Simulation summary

Crystal & Space group & System & Functional & Work function Φ [eV] \\
\hline
Y$_{4}$Rh$_{2}$Au & R-3m & (10-11) surface, 12.4 Å thick layer & BEEF-vdW & 3.2 \\